{"compound": "PbBr2", "space_group": "Cmce", "system": "sheet, 2 layers", "method": "DFT (LDA)", "electron affinity (EA) [eV]": 4.38}
{"compound": "trigonal InAl2N3 (11-20) surface", "space_group": "#156", "system": "6.5 Å film", "method": "DFT-PBE", "electron affinity (EA) [eV]": 4.11}
{"compound": "rhombohedral ordered AlP0.25As0.5Sb0.25 (11-20) surface", "space_group": "#160", "system": "4.1 Å film", "method": "revTPSS", "electron affinity (EA) [eV]": 3.68}
{"compound": "α-cristobalite SiO2 (0 0 1) surface", "space_group": "#96", "system": "8.8 Å film", "observed": "SiO2 (amorphous): electron affinity = 0.9 eV (298 K)", "method": "DFT-PBEsol", "electron affinity (EA) [eV]": 4.51}
{"compound": "zinc-blende GaN", "space_group": "F-43m", "system": "(110) surface, 4.8 Å film", "observed": "GaN (wurtzite, P63mc): electron affinity = 4.2 eV", "method": "PW91", "electron affinity (EA) [eV]": 4.40}
{"compound": "rhombohedral Cs2O (11-20) surface", "space_group": "#166", "system": "10.7 Å film", "observed": "Cs2O (R-3m): electron affinity = 0.6 eV", "method": "DFT-HSE06", "electron affinity (EA) [eV]": 1.35}
{"compound": "monoclinic ordered In0.25Ga0.5Al0.25P (0 1 0) surface", "space_group": "#8", "system": "4.0 Å film", "method": "DFT-PBE", "electron affinity (EA) [eV]": 3.67}
{"compound": "trigonal ordered Mg0.25Zn0.75S0.5Se0.5 (11-20) surface", "space_group": "#156", "system": "4.0 Å film", "method": "PW91", "electron affinity (EA) [eV]": 3.15}
{"compound": "R-Nb2O5", "space_group": "C2/m", "system": "(110) surface, 7.3 Å film", "observed": "Nb2O5 (phase not stated): electron affinity = 4.25 eV", "method": "DFT-r2SCAN", "electron affinity (EA) [eV]": 3.96}
{"compound": "trigonal SnO2 (0001) surface", "space_group": "#154", "system": "10.4 Å film", "observed": "SnO2 (P42/mnm): electron affinity = 4.8 eV", "method": "DFT-PBEsol", "electron affinity (EA) [eV]": 5.60}
{"compound": "rock salt CsBr (0 0 1) surface", "system": "10.8 Å film", "method": "DFT (LDA)", "electron affinity (EA) [eV]": 1.17}
{"compound": "rhombohedral WSSe", "space_group": "#160", "system": "nanosheet, 2 layers", "method": "DFT (LDA)", "remark": "doubtful", "electron affinity (EA) [eV]": 4.92}
{"compound": "monoclinic Ga3Se2S", "space_group": "#8", "system": "nanosheet, 1 layer", "method": "HSE06@PBE", "electron affinity (EA) [eV]": 3.44}
{"compound": "Ta2O5", "system": "(010) film, about 13 Å thick", "method": "DFT-PBE", "electron affinity (EA) [eV]": 4.80}
{"compound": "rhombohedral Mg2Sn2As3 (11-20) surface", "space_group": "#160", "system": "8.1 Å film", "method": "DFT-r2SCAN", "electron affinity (EA) [eV]": 4.08}
{"compound": "GeS", "system": "nanosheet", "method": "DFT-PBEsol", "remark": "doubtful: it relaxed to a cell whose proportions differ from the given one's by over 8%", "electron affinity (EA) [eV]": 3.52}